Calculated properties

Compound, Space group, Case, Functional, Largest spin moment on one atom [μB]
defect chalcopyrite CoGa2S4, -, -, r2SCAN, 2.403
Mg2MnGaN4(110) slab, "Pmn21, No. 31", 8.5 Å film, HSE06, 1.861